formula; space group; system; theory; result
Fr₂KInCl₆; #225; -; AK13; "k at 193 nm 0.000; static refractive index n(0) averaged over directions 1.525; linear birefringence (e-ray index minus o-ray index) 0.000"
InGa₄AlN₆; #143; -; PBEsol; k at 193 nm 1.421
CsInBiH; #156; -; PBEsol; k at 193 nm 1.417
KNaPo; P4/nmm; -; PBEsol; k at 193 nm 1.563
Ga₂SiSe; #122; -; HLE16; "k at 193 nm 2.481; static refractive index n(0) averaged over directions 3.111"
TiAlO₃; #160; -; PBEsol; k at 193 nm 1.370
SiO₂; #164; -; HSE06+BSE; k at 193 nm 0.000
Xe; #229; at 1 GPa; G0W0+BSE; k at 193 nm 0.000